compound  symmetry  system  method  remark  E_vac − E_CBM [eV]  experimental value
Ga2InAsSb2  P3m1  (11-20) surface, 6.5 Å film  revPBE+D3  -  4.31  -
MnOF  Pnma, No. 62  2D slab, number of layers: 2  PBE+U  -  7.19  -
alpha-titanium(III) chloride  -  2D slab, 1L nanosheet  r2SCAN+D3(BJ)  -  5.05  -
wurtzite gallium(III) arsenide  P6₃mc, No. 186  (101̄0) facet, 6.9 Å thick film  revPBE+D3(BJ)  -  3.63  GaAs (F-43m): electron affinity = 4.07 eV (p-type)
ZnSnO3  -  (001) film, about 12 Å thick  r2SCAN  -  5.94  -
BaSnF₄ (barium tetrafluorostannate)  P4/nmm, No. 129  2D slab, number of layers: 2  optB86b-vdW  -  2.32  -
wurtzite aluminum antimonide  -  (112̄0) facet, 6.6 Å thick film  HSE06@PBE  -  4.25  AlSb (zincblende, F-43m): electron affinity = 3.65 eV
wurtzite boron phosphide  -  (112̄0) facet, 4.7 Å thick film  PBE+D3(BJ)  -  5.56  -
ilmenite LN  -  (0001) facet, 18.9 Å thick film  optB88-vdW  -  3.14  LiNbO3 (R3c): electron affinity = 1.5 eV
low cristobalite (silicon dioxide)  -  (100) facet, 10.2 Å thick film  HSE06  -  4.45  SiO2 (amorphous): electron affinity = 0.9 eV (298 K)
chalcopyrite copper indium telluride  -  (110) facet, 8.7 Å thick film  optB86b-vdW  -  4.08  -
SnHf₃O₈  Immm, No. 71  (001) facet, 6.8 Å thick film  PBEsol  -  4.44  -
ordered Al₀.₅Ga₀.₅Te  -  2D slab  PBEsol+D3(BJ)  -  3.43  -
In₃AsSb₂  Imm2, No. 44  (010) facet, 13.8 Å thick film  r2SCAN  -  4.21  -
β-beryllia  -  (001) facet, 8.1 Å thick film  r2SCAN  -  1.14  BeO (P63mc): electron affinity = 1.5 eV
In₁₀AlGaTe₁₂  -  2D slab  r2SCAN  doubtful  3.79  -